{"formula": "C₈H₂₀N₄P₂S₂", "sg": "P2₁/c", "xc": "r2SCAN+rVV10", "mean Bader charge (C) [e]": -0.23, "mean Bader charge (H) [e]": 0.10, "mean Bader charge (P) [e]": 2.89, "mean Bader charge (N) [e]": -0.96, "mean Bader charge (S) [e]": -1.11}
{"formula": "As₄Ni₂Pd₂TiZr₂", "sg": "Pm", "xc": "DFT-r2SCAN", "mean Bader charge (Zr) [e]": 1.66, "mean Bader charge (Ti) [e]": 1.43, "mean Bader charge (Ni) [e]": -0.16, "mean Bader charge (Pd) [e]": -0.45, "mean Bader charge (As) [e]": -0.88}